AlHfNbO6 (space group P-31c) by DFT-PBEsol => hole mass (harmonic mean over directions) 0.958 m_e, shear modulus (Hill average) 103.0 GPa, Young's modulus (Hill average) 264.1 GPa, elastic constant C11 393.7 GPa, elastic constant C12 164.8 GPa
ordered Na0.5Li1.5Se (space group P-4m2) by DFT-PBEsol => hole mass (harmonic mean over directions) 0.655 m_e, shear modulus (Hill average) 18.74 GPa, Young's modulus (Hill average) 47.19 GPa, elastic constant C11 60.18 GPa, elastic constant C12 19.41 GPa
NaGaGeO4 (space group I-4) by DFT-r2SCAN => hole mass (harmonic mean over directions) 2.662 m_e
LaYLuF3Br6 (space group Cm) by HSE06+D3(BJ) => hole mass (harmonic mean over directions) 1.375 m_e, shear modulus (Hill average) 15.45 GPa, Young's modulus (Hill average) 38.61 GPa, highest zone-centre vibration of the computed cell 502.1 cm⁻¹, energy of mixing from YLu2F3Br6 and La2YF3Br6 in the C2/m structure 1.631 meV/atom, Poisson's ratio (Hill average) 0.249
ZnIn4P4S (space group R3m) by optB86b-vdW => hole mass (harmonic mean over directions) 0.151 m_e
GaY4N5 (space group Imm2) by AM05 => hole mass (harmonic mean over directions) 2.408 m_e
Sr2ScNbO6 (space group Fm-3m) by DFT-PBEsol (remark: doubtful) => hole mass (harmonic mean over directions) 1.266 m_e
K2AlGaSe4 (space group I-4) by PBEsol+SOC => hole mass (harmonic mean over directions) 0.604 m_e
ordered Si2.5Ge0.5C2 (space group I-4) by DFT-HSE06 (remark: doubtful) => hole mass (harmonic mean over directions) 0.643 m_e
NaPtO6I (space group P312) by DFT-r2SCAN => hole mass (harmonic mean over directions) 3.323 m_e
SrAl2Po4 (space group I422) by DFT-r2SCAN => hole mass (harmonic mean over directions) 0.228 m_e
LiTiRhSn (space group F-43m) by mTASK => hole mass (harmonic mean over directions) 0.777 m_e